{"compound": "Nb6RhPt", "space_group": "No. 200", "method": "r²SCAN", "stiffness matrix element C11 [GPa]": 390, "stiffness matrix element C12 [GPa]": 127, "stiffness matrix element C44 [GPa]": 70.1}
{"compound": "Cs2In7Bi", "space_group": "No. 115", "method": "r²SCAN", "interband part of Im ε(ω) at a photon energy of 0.5 eV": 46, "interband part of Im ε(ω) at a photon energy of 0.75 eV": 27, "interband part of Im ε(ω) at a photon energy of 1 eV": 21, "interband part of Im ε(ω) at a photon energy of 1.25 eV": 18, "interband part of Im ε(ω) at a photon energy of 1.5 eV": 17, "interband part of Im ε(ω) at a photon energy of 2 eV": 19}
{"compound": "Ag2CuIBr2", "space_group": "Cmc21", "method": "r2SCAN+rVV10", "hole effective mass along [001] [m_0]": 1.5, "effective mass of holes in the b direction [m_0]": 2.0, "hole effective mass along [100] [m_0]": 2.8}
{"compound": "Ba2Sb", "space_group": "Pnma", "method": "r2SCAN+rVV10", "formation enthalpy [eV per atom]": -1.10}
{"compound": "ZnInGa5", "space_group": "No. 123", "method": "r²SCAN", "electron occupation of the 3d subshell per zinc atom": 9.9, "occupied Zn 3d band centre relative to E_F [eV]": -7.87, "electron occupation of the 5s subshell per indium atom": 1.1, "occupied In 5s band centre relative to E_F [eV]": -4.86, "electron occupation of the 5p subshell per indium atom": 1.7, "occupied In 5p band centre relative to E_F [eV]": -3.90}
{"compound": "La2Pt3P", "space_group": "No. 69", "method": "r²SCAN", "formation enthalpy [eV per atom]": -1.33}
{"compound": "C14H4Br10", "space_group": "No. 2", "method": "r2SCAN+rVV10", "conduction-band density-of-states effective mass [m_0]": 1.1, "electron effective density of states (Nc) at 300 K [cm⁻³]": 2.8e+19, "energy offset of the second conduction band from the first [eV]": 0.39, "m_h [m_0]": 2.0, "hole DOS effective mass [m_0]": 2.6, "effective density of states for holes at T = 300 K [cm⁻³]": 1.1e+20}
{"compound": "C18H14N4O2", "space_group": "No. 2", "method": "HSE", "computed E_g (direct) [eV]": 3.88, "computed E_gap with SO coupling [eV]": 3.82}